{"compound": "YFe2BSi", "space_group": "I4mm", "method": "PET-OMat-S (machine-learned potential)", "lowest zone-center optical phonon frequency (negative if imaginary) [cm-1]": 168.1}
{"compound": "Mg₄YAg", "space_group": "Pmma", "method": "PET-MAD-S 1.6 (machine-learned potential)", "lowest zone-center optical phonon frequency (negative if imaginary) [cm-1]": 68.24}
{"compound": "W₂Mo₂Co", "space_group": "Cm", "method": "EAM (force field)", "lowest zone-center optical phonon frequency (negative if imaginary) [cm-1]": 128.8}
{"compound": "AuBiAs", "space_group": "P2₁3", "method": "PBEsol", "lowest zone-center optical phonon frequency (negative if imaginary) [cm-1]": 36.00}
{"compound": "Ba2LaRh", "space_group": "P4/nmm", "method": "PBEsol", "lowest zone-center optical phonon frequency (negative if imaginary) [cm-1]": 20.13}
{"compound": "Mn2Rh3Ge", "space_group": "P-3m1", "method": "r2SCAN", "lowest zone-center optical phonon frequency (negative if imaginary) [cm-1]": 149.6}
{"compound": "Zr₄MnRh₃", "space_group": "P4/mmm", "method": "PBEsol", "lowest zone-center optical phonon frequency (negative if imaginary) [cm-1]": 50.19}
{"compound": "ZrPtGe", "space_group": "P6₃mc", "method": "PBEsol", "lowest zone-center optical phonon frequency (negative if imaginary) [cm-1]": 83.46}
{"compound": "Ca₂Pd₆Si", "space_group": "R3̄m", "method": "PBEsol", "lowest zone-center optical phonon frequency (negative if imaginary) [cm-1]": 90.71}
{"compound": "SrCuZnGe₂", "space_group": "P4/nmm", "method": "PBEsol", "lowest zone-center optical phonon frequency (negative if imaginary) [cm-1]": 37.94}
{"compound": "CaMgAu₂", "space_group": "R3̄m", "method": "PBEsol", "lowest zone-center optical phonon frequency (negative if imaginary) [cm-1]": 64.41}
{"compound": "CsNaZnS2", "space_group": "C2/c", "method": "PBEsol", "lowest zone-center optical phonon frequency (negative if imaginary) [cm-1]": 29.87}
{"compound": "La₂Ni₂Ga", "space_group": "C2/c", "method": "PET-OMat-S (machine-learned potential)", "lowest zone-center optical phonon frequency (negative if imaginary) [cm-1]": 55.66}
{"compound": "Co₄Pd", "space_group": "R3̄m", "method": "PBEsol", "lowest zone-center optical phonon frequency (negative if imaginary) [cm-1]": 80.50}
{"compound": "ZrCoGe", "space_group": "P4/nmm", "method": "PBEsol", "lowest zone-center optical phonon frequency (negative if imaginary) [cm-1]": 119.2}
{"compound": "ZrPdAg", "space_group": "P6₃/mmc", "method": "PBEsol", "lowest zone-center optical phonon frequency (negative if imaginary) [cm-1]": -37.45}